With r2SCAN meta-GGA, we obtain for TaNb3N4 (R-3m) a formation energy from the elements of -1.08 eV per atom.
With RPBE, we obtain for trigonal Sc2Ge2Se5 (No. 164) (remark: doubtful: it includes the strain energy of another functional's geometry) a formation energy from the elements of -0.91 eV per atom.
With optB88-vdW, we obtain for trigonal PtSnSe4 (No. 164) a formation energy from the elements of -0.32 eV per atom.
Calculations on rhombohedral AgEuO2 (No. 166) with DFT (PBE) yield a formation energy from the elements of -1.90 eV per atom.